Simulation summary

Formula, Symmetry, Case, Method, Remark, Result
NaRa₂O₆Br, Fm3̄m, -, N12-SX, -, softest optical mode frequency at q = 0 (negative if unstable) 91.44 cm-1
Pt₃Ag₂Cu, P3̄m1, -, EAM (force field), -, softest optical mode frequency at q = 0 (negative if unstable) 34.43 cm-1
MoPt₂, Immm, "(100) plane strained biaxially by +1.6%, remaining dimensions unchanged", PBEsol, -, softest optical mode frequency at q = 0 (negative if unstable) 102.2 cm-1
H₂As₂ZrO₆, P3̄m1, -, LDA, -, softest optical mode frequency at q = 0 (negative if unstable) -116.7 cm-1
Ba₃In₂O₆, I4/mmm, (110) in-plane biaxial strain of +2%, r2SCAN, -, softest optical mode frequency at q = 0 (negative if unstable) 50.95 cm-1; average electronic part of the relative permittivity 4.231; isotropically averaged refractive index n(λ → ∞) 2.057
Ti₂Ir, I4/mcm, -, HSE06, -, softest optical mode frequency at q = 0 (negative if unstable) 122.4 cm-1
Lu₂PdAg, P4/mmm, -, vdW-DF2, -, softest optical mode frequency at q = 0 (negative if unstable) 60.74 cm-1
HfTa2VC3, R3m, -, SevenNet-0 (machine-learned potential), -, softest optical mode frequency at q = 0 (negative if unstable) 73.34 cm-1
K₂HgSe₂, I4/mmm, -, PET-OMat-S (machine-learned potential), -, softest optical mode frequency at q = 0 (negative if unstable) 11.57 cm-1
δ-GaSe, P63mc, +2% uniaxial strain along [1-100], rVV10, -, softest optical mode frequency at q = 0 (negative if unstable) 11.88 cm-1
SrCaI4, P2/m, -, SevenNet-0+D3(BJ) (machine-learned potential), -, softest optical mode frequency at q = 0 (negative if unstable) 33.86 cm-1
Sc₃Ag₂Zn, P4/mmm, fixed Sc₃Ni₂Zn cell, MACE-MPA-0 (machine-learned potential), -, softest optical mode frequency at q = 0 (negative if unstable) 102.3 cm-1
SrTiPt, P4/nmm, -, HSE12s, -, softest optical mode frequency at q = 0 (negative if unstable) 79.38 cm-1
GaAl₂N₃, P3m1, (0001) in-plane biaxial strain of +2%, r2SCAN, -, "softest optical mode frequency at q = 0 (negative if unstable) 152.3 cm-1; mean κ_lat (T = 300 K) 114.1 W/m-K; in-plane (⊥ c) lattice thermal conductivity at 300 K 135.7 W/m-K; κL,c(300 K) 71.01 W/m-K; isotropic average of the lattice thermal conductivity tensor at 300 K in the absence of isotopic disorder 120.1 W/m-K"
Rb3KI4, Cmmm, -1% biaxial strain in the (001) plane, r2SCAN+D3(BJ)-ATM, -, softest optical mode frequency at q = 0 (negative if unstable) 23.38 cm-1; average electronic part of the relative permittivity 2.717; isotropically averaged refractive index n(λ → ∞) 1.648
CsNa2Sb, R-3m, -, PBEsol, -, softest optical mode frequency at q = 0 (negative if unstable) 34.13 cm-1
MgPtCuIn, F4̄3m, -, PET-OMAD-S (machine-learned potential), -, softest optical mode frequency at q = 0 (negative if unstable) 81.80 cm-1
In₂AsPSe₆Te₂, P1, -, PBEsol, -, softest optical mode frequency at q = 0 (negative if unstable) 26.71 cm-1
CaMgZn2Al, I-4m2, -, r2SCAN, -, softest optical mode frequency at q = 0 (negative if unstable) 107.6 cm-1
Cd₂Zn₃S₂Te₃, R3m, "(0001) plane strained biaxially by +2.4%, remaining dimensions unchanged", Stillinger-Weber (force field), -, softest optical mode frequency at q = 0 (negative if unstable) 36.71 cm-1
NiAs-type SnCu, P63/mmc, +2% biaxial strain in the (0001) plane, HSE06, -, softest optical mode frequency at q = 0 (negative if unstable) 94.08 cm-1
Fe5Ru, Cmmm, -, PBEsol, -, softest optical mode frequency at q = 0 (negative if unstable) 163.7 cm-1
SiC, Cmmm, at 3 GPa, BEEF-vdW, -, softest optical mode frequency at q = 0 (negative if unstable) 252.5 cm-1
iodine dioxide fluoride, Cc, (010) in-plane biaxial strain of +1%, r2SCAN+D3(BJ), doubtful: it relaxed to a cell whose proportions differ from the given one's by over 8%, softest optical mode frequency at q = 0 (negative if unstable) 90.95 cm-1
silicon(IV) sulfide, Ibam, -, r2SCAN, -, softest optical mode frequency at q = 0 (negative if unstable) -61.14 cm-1
BaAg₃Ga, I4mm, -, r2SCAN, -, softest optical mode frequency at q = 0 (negative if unstable) 22.12 cm-1
Hg₃STe₂, Imm2, -, r2SCAN, -, softest optical mode frequency at q = 0 (negative if unstable) 17.76 cm-1
Sc₂RuPd, P4/mmm, -, BEEF-vdW, -, softest optical mode frequency at q = 0 (negative if unstable) 122.8 cm-1
NiAu₂Sn₂, P6̄m2, -, PET-OMat-S (machine-learned potential), -, softest optical mode frequency at q = 0 (negative if unstable) 24.36 cm-1
Rb₄Na₂AsP, P6̄m2, fixed K₄Na₂AsP cell, HSE06, -, softest optical mode frequency at q = 0 (negative if unstable) 53.12 cm-1
HfTiSi, I4/mmm, -, HSE06, -, softest optical mode frequency at q = 0 (negative if unstable) 107.8 cm-1
LaAg₂Al₂, I4/mmm, (110) in-plane biaxial strain of -1.5%, HSE06, -, softest optical mode frequency at q = 0 (negative if unstable) 53.93 cm-1